Q: What does DFT-HSE06 give for PbSn4Se5 [I4/mmm]?
A: The calculated electronic band gap is 0.17 eV.

Q: What does PBEsol0 give for silicon dicarbide [P-3m1, #164]?
A: The calculated electronic band gap is 1.54 eV.

Task: estimate the WC result for technetium mononitride [P6_3/mmc, #194].
Answer: calculated electronic band gap 0.00 eV

Task: estimate the DFT-r2SCAN result for GeHfSi3W3 [Pm, #6].
Answer: calculated electronic band gap 0.00 eV